LiSiB6 (Cmce) | r²SCAN+rVV10 | ΔH_f -0.22 eV/atom